First-principles data

MgAl2GeN4 (space group Cmmm) by HSEsol => enthalpy of formation -0.96 eV per atom
KMgP (space group P4/nmm) by the study of doping limits (r2SCAN, against HSE06's band edges) => p-type Fermi-level pinning energy above the valence-band maximum -0.26 eV, n-type Fermi-level limit below EC 0.04 eV